First-principles data

## Ba2CoPtO6 in No. 225, Zn_Co defect, 1 out of 4
r2SCAN results
remark: not the ground state; doubtful: the run may have ended in a false, metastable or unconverged electronic or spin state
substitution energy: -0.28 eV